Simulation summary

According to r²SCAN, Sr2AuO3 (Immm, no. 71) has a reflectance (450 nm) of 20 %, a reflectance (550 nm) of 21 %, a reflectance (633 nm) of 38 % and a reflectance (650 nm) of 40 %.
According to r²SCAN, Ca3ZnAl3Ge2 (P-62m) has a reflectance (450 nm) of 57 %, a reflectance (550 nm) of 58 %, a reflectance (633 nm) of 59 % and a reflectance (650 nm) of 60 %.